We ran HSE06 hybrid DFT on the (110) surface of Cu$_{2}$InGaSe$_{4}$ (No. 82) (CuInSe$_{2}$ termination above Se, from the bulk band edges) and found that its ionization energy is 5.6 eV.